DFT results

## Sr4IrAu (P4/mmm)
PET-OMat-S (machine-learned potential) results
lowest optical phonon at the zone centre (negative if imaginary): 24.09 cm⁻¹

## cubic CoGaGe (F-43m)
DFT-PBEsol results
lowest optical phonon at the zone centre (negative if imaginary): 184.8 cm⁻¹

## CsLiI2 (P4/nmm)
rev-vdW-DF2 results
lowest optical phonon at the zone centre (negative if imaginary): 22.63 cm⁻¹

## GdScO3 (P21/m)
MACE-MPA-0 (machine-learned potential) results
lowest optical phonon at the zone centre (negative if imaginary): 93.04 cm⁻¹

## CaMg2PBi (P3m1)
DFT-PBEsol results
lowest optical phonon at the zone centre (negative if imaginary): 101.8 cm⁻¹

## monoclinic V2Se3 (Cm)
DFT-PBEsol results
lowest optical phonon at the zone centre (negative if imaginary): 83.30 cm⁻¹

## Ba2Pt2Al (R-3m)
DFT-PBEsol results
lowest optical phonon at the zone centre (negative if imaginary): 48.80 cm⁻¹

## tetragonal Ta5Mo2 (I4/mmm)
MACE-MPA-0 (machine-learned potential) results
lowest optical phonon at the zone centre (negative if imaginary): 54.45 cm⁻¹

## orthorhombic NiIn2 (Fddd)
PET-OMat-S (machine-learned potential) results
lowest optical phonon at the zone centre (negative if imaginary): 48.46 cm⁻¹

## Ni4ZnAl (C2/m)
PET-OMat-S (machine-learned potential) results
lowest optical phonon at the zone centre (negative if imaginary): 105.7 cm⁻¹

## trigonal CaSn2Te3 (P-3m1)
MACE-MPA-0 (machine-learned potential) results
lowest optical phonon at the zone centre (negative if imaginary): 30.63 cm⁻¹

## orthorhombic MnFe2Co (Pmm2)
MEAM (force field) results
lowest optical phonon at the zone centre (negative if imaginary): 63.00 cm⁻¹

## triclinic Ag2PdCoF6 (P-1)
DFT (r2SCAN) results
lowest optical phonon at the zone centre (negative if imaginary): 39.49 cm⁻¹

## Y3Rh2NiIn3 (P-62m)
DFT-PBEsol results
lowest optical phonon at the zone centre (negative if imaginary): 79.70 cm⁻¹

## tetragonal Nb7Mo (I4/mmm)
DFT-PBEsol results
lowest optical phonon at the zone centre (negative if imaginary): 112.0 cm⁻¹

## tetragonal Nb2Rh2InSb (I-42d)
PET-OMAD-S (machine-learned potential) results
lowest optical phonon at the zone centre (negative if imaginary): 95.24 cm⁻¹

## trigonal Mg3Pd4Al2 (P-3m1)
EAM (force field) results
lowest optical phonon at the zone centre (negative if imaginary): 50.01 cm⁻¹

## ZrSn2Se6 (R-3)
rVV10 results
remark: doubtful: it relaxed to a cell whose proportions differ from the given one's by over 8%
lowest optical phonon at the zone centre (negative if imaginary): -26.34 cm⁻¹

## monoclinic Hf2VSnS8 (P2/m)
rVV10 results
lowest optical phonon at the zone centre (negative if imaginary): 45.21 cm⁻¹

## rhombohedral VTa2NbC4 (R-3m)
DFT-PBEsol results
lowest optical phonon at the zone centre (negative if imaginary): 99.47 cm⁻¹

## Ca2PbI6 (P-31m)
MACE-MPA-0+D3(BJ) (machine-learned potential) results
lowest optical phonon at the zone centre (negative if imaginary): 25.72 cm⁻¹

## tetragonal HfTi3P2 (I4mm)
DFT-PBEsol results
lowest optical phonon at the zone centre (negative if imaginary): 135.0 cm⁻¹

## rhombohedral Cr8Ru5 (R-3m)
SevenNet-l3i5 (machine-learned potential) results
lowest optical phonon at the zone centre (negative if imaginary): 73.16 cm⁻¹

## cubic TiRhCoSn (F-43m)
DFT (r2SCAN) results
remark: not the ground state
lowest optical phonon at the zone centre (negative if imaginary): 179.2 cm⁻¹